Calculated properties

Sn2PtSe6 in C2/m, +1% biaxial strain in the (001) plane by rev-vdW-DF2 => DOS within ~0.2 eV of EF 0.035 states/eV per atom, ΔE vs. the undeformed cell 0.992 meV atom⁻¹, half-trace of the in-plane stress tensor (compression negative) 0.668 GPa
In2B3N4As in #44, +4.5% biaxial strain in the (001) plane, other dimensions held by r²SCAN+D3(BJ) (remark: doubtful: the k-mesh, or the interpolation on it, may be too coarse) => DOS within ~0.2 eV of EF 0.217 states/eV per atom